{"compound": "MgSe", "space_group": "P42/mnm", "method": "r2SCAN", "mean atomic volume [Å³ per atom]": 27}
{"compound": "monoclinic Be₄SnS₄", "space_group": "Pm", "method": "r2SCAN+rVV10", "largest site-resolved magnetic moment [μ_B]": 0.14, "magnetic polarization J [T]": 0.00, "absolute spin polarisation at the Fermi level [%]": 0.00}
{"compound": "Pt2CuGa", "space_group": "P4/mmm", "method": "r2SCAN", "net magnetization [μB/atom]": 0.0}
{"compound": "orthorhombic Ti₂VGa", "space_group": "Cmcm", "system": "(010)-oriented surface", "method": "PBEsol", "γ_surf [J/m^2]": 2.2}
{"compound": "monoclinic SrB₄O₇", "space_group": "C2", "method": "G0W0 with the Bethe-Salpeter equation (from r2SCAN)", "G0W0-BSE energy of the first direct exciton [eV]": 9.94, "theoretical electron–hole binding energy counted in the optical gap E_opt [eV]": 1.18}
{"compound": "Ca5VP4", "space_group": "Cm", "method": "r2SCAN", "net magnetization [μB/atom]": 0.0}
{"compound": "TiV2O4", "space_group": "P-3m1", "method": "r2SCAN+U", "remark": "the magnetic order is undecided", "largest site-resolved magnetic moment [μ_B]": 2.31, "magnetic polarization J [T]": 0.00, "FM stabilisation energy against the most favourable competing order [meV per magnetic atom]": -98}
{"compound": "cubic GaNbO₃", "space_group": "Fd-3m", "method": "r2SCAN", "crystal density [g/cc]": 4.86, "energy above the convex hull of competing phases [meV atom⁻¹]": 218, "E_coh [eV per atom]": 5.72}
{"compound": "hexagonal CoTe", "space_group": "P6₃/mmc", "method": "r2SCAN", "crystal density [g/cc]": 8.30, "energy above the convex hull of competing phases [meV atom⁻¹]": 86, "E_coh [eV per atom]": 3.54, "density of states at the Fermi level [per eV per atom]": 0.31, "experiment": "density = 8.77 g/cm³ (B8)"}
{"compound": "tetragonal Nb₂CoPd₅", "space_group": "P-4m2", "method": "r2SCAN", "net magnetization [μB/atom]": 0.0}
{"compound": "orthorhombic Ca₂SiS₄", "space_group": "Pnma", "method": "r2SCANh", "theoretical energy band gap [eV]": 4.2}
{"compound": "rhombohedral TiGe₂N₄", "space_group": "R-3", "method": "r2SCAN", "crystal density [g/cc]": 4.57, "energy above the convex hull of competing phases [meV atom⁻¹]": 89, "E_coh [eV per atom]": 5.10}
{"compound": "α-PbF₂", "method": "r2SCAN", "theoretical direct band gap [eV]": 5.01, "experiment": "PbF2 (cubic, Fm-3m): band gap = 5.0 eV"}
{"compound": "Hf2Mn3Ge", "space_group": "R-3m", "method": "r2SCAN", "bulk modulus B [GPa]": 93}
{"compound": "monoclinic Ti₃S₄F", "space_group": "P2₁/c", "method": "r2SCAN+rVV10", "formation energy [eV per atom]": -1.9}
{"compound": "monoclinic KNbMoO₆", "space_group": "Cc", "system": "(110)-oriented surface", "method": "r2SCAN+rVV10", "γ_surf [J/m^2]": 0.5}
{"compound": "monoclinic Bi₂IrO₅", "space_group": "C2/m", "method": "r2SCAN+rVV10", "crystal density [g/cc]": 9.86, "energy above the convex hull of competing phases [meV atom⁻¹]": 76, "E_coh [eV per atom]": 4.51, "density of states at the Fermi level [per eV per atom]": 0.07}
{"compound": "Sc5MgSi", "space_group": "P4/mmm", "method": "r2SCAN", "remark": "the magnetic order is undecided", "net magnetization [μB/atom]": 0.1}
{"compound": "hexagonal Pd2Ge", "space_group": "P-62m", "method": "PBEsol", "formation energy [eV per atom]": -0.6}
{"compound": "tetragonal GeTc₂O₆", "space_group": "P4₂/mnm", "method": "r2SCANh", "largest site-resolved magnetic moment [μ_B]": 1.65, "magnetic polarization J [T]": 0.00, "FM stabilisation energy against the most favourable competing order [meV per magnetic atom]": -164}
{"compound": "CsFe2O4", "space_group": "P6322", "method": "r2SCAN+U", "crystal density [g/cc]": 3.97, "energy above the convex hull of competing phases [meV atom⁻¹]": 110}
{"compound": "monoclinic Cr₅S₈", "space_group": "C2/m", "method": "r2SCAN", "crystal density [g/cc]": 3.80, "energy above the convex hull of competing phases [meV atom⁻¹]": 29, "E_coh [eV per atom]": 4.13, "density of states at the Fermi level [per eV per atom]": 0.20}
{"compound": "LiMoO2", "space_group": "R-3m", "method": "r2SCAN+U", "net magnetization [μB/atom]": 0.0}
{"compound": "Al2V3O6", "space_group": "Fddd", "method": "r2SCAN+U", "net magnetization [μB/atom]": 0.0}
{"compound": "triclinic NaReSiO₆", "space_group": "P-1", "method": "r2SCAN", "crystal density [g/cc]": 4.01, "energy above the convex hull of competing phases [meV atom⁻¹]": 52, "E_coh [eV per atom]": 5.65}
{"compound": "monoclinic Nb₄Tc₂O₁₅", "space_group": "C2/c", "method": "r2SCAN", "largest site-resolved magnetic moment [μ_B]": 0.57, "magnetic polarization J [T]": 0.00, "FM stabilisation energy against the most favourable competing order [meV per magnetic atom]": -28}
{"compound": "monoclinic Co₂GeO₅", "space_group": "C2/c", "method": "r2SCAN+U", "mean atomic volume [Å³ per atom]": 9}
{"compound": "tetragonal Mg₂Ta₈VBe₃₆C₂₈", "space_group": "P4/mmm", "method": "r2SCAN", "largest site-resolved magnetic moment [μ_B]": 0.89, "magnetic polarization J [T]": 0.00, "absolute spin polarisation at the Fermi level [%]": 0.00, "FM stabilisation energy against the most favourable competing order [meV per magnetic atom]": -8}
{"compound": "Na10Ni7Al12O36", "space_group": "C2", "method": "r2SCAN", "crystal density [g/cc]": 3.83, "E_coh [eV per atom]": 5.17}
{"compound": "monoclinic CaHg₂O₃", "space_group": "C2/c", "method": "r2SCAN", "formation energy [eV per atom]": -1.4}
{"compound": "trigonal In₅BiSe", "space_group": "P3m1", "method": "r2SCAN+rVV10", "net magnetization [μB/atom]": 0.0}
{"compound": "rhombohedral Na₈MgIn₆TiS₁₆", "space_group": "R-3m", "method": "HSE06", "crystal density [g/cc]": 3.65, "energy above the convex hull of competing phases [meV atom⁻¹]": 31}